Computed values

[LAK ΔSCF on r2SCAN geometries] amorphous In-Zn-O with In:Zn = 1:5, O atom (of a hydroxyl; neighbours Zn at 2.07 Å (which has 4 O), In at 2.15 Å (5 O), In at 2.35 Å (6 O); H at 0.995 Å; 0.99 Å from the defect) at an O vacancy holding two H (charge +2; as one H on metal and a hydroxyl; the missing O was bonded to 2 In and 2 Zn; nearest metals Zn at 1.8 Å, In at 2.4 Å, In at 2.4 Å, Zn at 2.8 Å and Zn at 3.6 Å) (remark: a learned potential made the glass; without the cell's charged background, about 0.2 eV higher per unit of positive charge): O 1s core-level shift (CLS) from the mean O binding energy in the pristine film = 2.13 eV
[HSE06 ΔSCF] amorphous HfO2 on amorphous Al2O3, O atom (bonded to 2 Al at 1.75 to 1.76 Å and 1 Hf at 2.11 Å; 2.4 Å from the defect's centre; 0.9 Å into the amorphous Al2O3 from the interface) at interstitial H (charge -1; 0.1 Å into the amorphous HfO2 from the interface) in a stack (remark: atoms' shifts narrowly missed their lab check; one small model of the interface; includes a wider rearrangement of the stack): O 1s CLS vs. the same atom with the defect absent = -0.57 eV
[HSE06 ΔSCF] Al2O3 on GaN(0001), O atom (bonded to 3 Al at 1.79 to 1.85 Å; 2.6 Å from the defect's centre; 1.1 Å into the amorphous Al2O3 from the interface at the N face (000-1) of GaN) at an N vacancy (charge +1; 0.9 Å into the GaN from the interface at the N face (000-1) of GaN) in a stack (remark: atoms' shifts narrowly missed their lab check; one small model of the interface; the glass has partly ordered): O 1s core-electron binding energy shift (ΔCEBE), zeroed at the interior average of the amorphous Al2O3 film without the defect = 1.09 eV
[r2SCAN ΔSCF on HSE06 geometries] HfO2/SiO2 on a (001)-oriented silicon substrate, O atom (bonded to 1 Si at 1.60 Å and 1 Hf at 2.04 Å with an angle of 124°; 2.7 Å from the defect's centre; 0.5 Å into the amorphous SiO2 from the SiO2/HfO2 interface nearest the channel's upper face) at interstitial O (charge -2; 3.1 Å into the amorphous SiO2 from the SiO2/HfO2 interface nearest the channel's upper face) in a stack (remark: atoms' shifts narrowly missed their lab check; one small model of the interface; includes a wider rearrangement of the stack; atoms move off their sites): O 1s CLS vs. the same atom with the defect absent = -1.97 eV
[r2SCAN ΔSCF] amorphous In2O3, O atom (of a hydroxyl; neighbours In at 2.10 Å (which has 6 O), In at 2.27 Å (6 O), In at 2.48 Å (7 O); H at 0.973 Å; 0.97 Å from the defect) at interstitial H (charge +1; as a hydroxyl; nearest metals In at 2.4 Å, In at 2.4 Å, In at 2.5 Å, In at 2.7 Å and In at 3.5 Å) (remark: a learned potential made the glass; the structure isn't a minimum in HSE06; without the cell's charged background, about 0.2 eV higher per unit of positive charge): O 1s core-level shift (CLS) from the mean O binding energy in the pristine film = 1.90 eV
[HSE06 ΔSCF on r2SCAN geometries] monoclinic ZrO2, C_{O}-Ta_{Zr}, charge -1, on the O site with 4 Zr at 2.15 to 2.27 Å, atom: O with 2 Zr at 2.03 to 2.05 Å and 1 Ta at 2.24 Å, 2.2 Å from the defect (remark: such values missed their lab check): ΔEB(O 1s) relative to the same site in the perfect lattice = -0.27 eV, O 1s core-level shift with respect to the site-averaged pristine bulk value = -0.52 eV
[r2SCAN ΔSCF on r2SCAN+rVV10 geometries] hydroxylated hexagonal La2O3(0001), with 10.0 OH per nm², surface O atom (bonded to O and 3 La; 2.7 Å below the adsorbate-free surface's top heavy atom) beside reacted ClF3 (split into ClF2 (on La) and F (on La)), coverage 0.83 per nm² (remark: its lab check passed, but had no case like this; one of several forms of this termination; the surface is metastable, as it has a lower form; the substrate's O line converged slowly; other products may be lower; a little less sure, as it converged slowly): oxygen 1s core-electron binding energy shift (ΔCEBE) from the same level in the substrate = 2.93 eV, final-state (screening) contribution to the O 1s binding energy shift from the substrate line = 0.46 eV
[r2SCAN ΔSCF on HSE06 geometries] (111)Si/SiO2 structure, O atom (bonded to 2 Si at 1.62 to 1.64 Å with an angle of 154°; 1.9 Å from the defect's centre; 1.0 Å into the amorphous SiO2 from the interface) at a Si vacancy (charge 0; 0.9 Å into the Si from the interface) in a stack (remark: atoms' shifts narrowly missed their lab check; one small model of the interface): O 1s core-electron binding energy shift (ΔCEBE), zeroed at the interior average of the amorphous SiO2 film without the defect = -0.83 eV
[r2SCAN ΔSCF on r2SCAN+rVV10 geometries] α-cristobalite SiO2(101) surface with 4.9 OCH3 groups per nm², O atom (in OH; bonded to H, and to C of the surface; donating an H bond to O) of reacted atomic O (turned into OH (with H from the slab, on C)), coverage 0.61 per nm² (remark: not checked against measurements; other products may be lower): oxygen 1s core-electron binding energy shift (ΔCEBE) from O bonded to 2 H in gaseous H2O = -2.67 eV, O 1s CLS in the initial-state approximation, relative to O bonded to 2 H in an isolated H2O molecule = -0.66 eV, electronic relaxation part of the oxygen 1s XPS shift, referenced to O attached to 2 H in H2O vapour = -2.01 eV
[PBEsol ΔSCF on HSE06 geometries] amorphous Al2O3 on amorphous InGaZn4O7, O atom (bonded to 1 Al at 1.91 Å, 1 Zn at 2.05 Å and 2 In at 2.17 to 2.28 Å; 2.5 Å from the defect's centre; 0.5 Å into the amorphous InGaZn4O7 from the interface) at interstitial O (charge -2; 0.6 Å into the amorphous Al2O3 from the interface) in a stack (remark: atoms' shifts narrowly missed their lab check; one small model of the interface; includes a wider rearrangement of the stack): O 1s core-electron binding energy shift (ΔCEBE), zeroed at the interior average of the amorphous InGaZn4O7 film without the defect = -0.39 eV, oxygen 1s chemical shift excluding final-state screening, referred to the average photoemission line inside the amorphous InGaZn4O7 film without the defect = -0.59 eV, final-state term in ΔEB(O 1s), taking the interior mean of the defect-free amorphous InGaZn4O7 as zero = 0.20 eV
[r2SCAN ΔSCF on r2SCAN+rVV10 geometries] monoclinic HfO2 with a fluorinated (001) face carrying bridging fluorine at an areal density of 7.6 nm⁻², O atom (bonded to H and C; donating an H bond to O) of intact adsorbed acetic acid, coverage 0.95 per nm² (remark: not checked against measurements; one of several forms of this termination; the surface is metastable, as it has a lower form): O 1s core-level shift (CLS) from the O with H and C as bonded neighbors in an isolated AcOH molecule = -0.86 eV, ΔBE_i(O 1s) vs. gas-phase AcOH, O bonded to H and C = 0.82 eV, ΔE_final O 1s vs. O bonded to H and C in AcOH vapour = -1.68 eV
[PBEsol ΔSCF on r2SCAN geometries] Mo(110)–amorphous Al2O3–Mo(110) junction with O added at an areal density of 6.2 nm⁻², O atom (bonded to 1 Al at 1.76 Å and 2 Mo at 2.06 to 2.10 Å; 3.6 Å from the defect's centre; 1.9 Å into the amorphous Al2O3 from the electrode's outer plane) at interstitial C (in the electrode's outer plane) in a stack (remark: atoms' shifts narrowly missed their lab check; one small model of the interface; the stack has a lower, rebuilt form; includes a wider rearrangement of the stack; the shift's zero is unsure by a few tenths of an eV): ΔEB(O 1s) relative to the mean EB 3 to 5.5 Å from the metal in amorphous Al2O3 without the defect = -1.48 eV, initial-state contribution to the O 1s core-level shift relative to the average line 3 to 5.5 Å from the metal in defect-free amorphous Al2O3 = -0.11 eV, final-state relaxation contribution to the O 1s BE shift relative to the average for atoms 3 to 5.5 Å from the metal in pristine amorphous Al2O3 = -1.37 eV